DFT results

crystal	symmetry	case	theory	average outward displacement of the defect's nearest neighbors [Å]	largest displacement of a host atom [Å]
Li2ScAg2	C2/m, #12	neutral Li antisite on the Ag site (Li_Ag), supercell size: 30 atoms	DFT (PBEsol)	0.025	0.152
GeSi3	Amm2	neutral Ge-on-Si antisite (next to 4 Si), under +0.75% of biaxial strain in the (11-20) plane, 32-atom cell	DFT (PBEsol)	0.034	0.042
Ge6SeTe5	Cm, #8	neutral Ge antisite on the Te site (Ge_Te) (site 3 of 5), supercell size: 36 atoms	r2SCAN meta-GGA	-0.227	0.363
NbW3S2Se6	P3m1, #156	neutral W-site vacancy (V_W) (site 1 of 3), supercell size: 36 atoms	r2SCAN+D3(BJ)	0.006	0.053